formula & case & theory & smallest bonded Hf–O distance [Å] & distance from Hf to its farthest bonded O neighbor [Å] & bond length between surface Hf and adsorbate Cl [Å] \\
\hline
hydroxylated ($\bar{1}$11) surface of monoclinic HfO$_{2}$ with 2.3 terminal and 2.3 bridging OH groups per nm² & surface Hf atom (bonded to 6 O, and to Cl of the adsorbate; 1.6 Å below the adsorbate-free surface's top heavy atom) beside intact adsorbed MoO2Cl2, coverage 0.76 per nm² & r²SCAN+rVV10 & 2.00 & 2.27 & 2.63 \\